Computed values

W2TaHfSi2 (110) surface (space group Fmm2, orthorhombic), 8.7 Å thick layer
functional: r2SCAN+SOC
density of states within about 0.2 eV of the Fermi energy: 0.693 states/eV per atom

AgAu3La2 (space group Fmmm, orthorhombic), In atom occupying an Au lattice site (In_Au) (site 1 of 2), sublattice concentration 1/18
functional: r2SCAN
density of states within about 0.4 eV of the Fermi energy: 0.694 states/eV per atom

Zn3CdS2Te2 (space group P3m1, trigonal)
functional: PBEsol
elastic stiffness c13: 35.89 GPa
elastic stiffness c33: 104.2 GPa
elastic stiffness c44: 20.06 GPa
Poisson's ratio (Voigt–Reuss–Hill average): 0.319
polycrystalline longitudinal sound velocity: 4.114 km/s
S-wave velocity of the polycrystalline material: 2.120 km/s

In5AlGa4P4Sb6 (space group Cm, monoclinic)
functional: PBEsol
mean atomic volume: 27.9 Å³/atom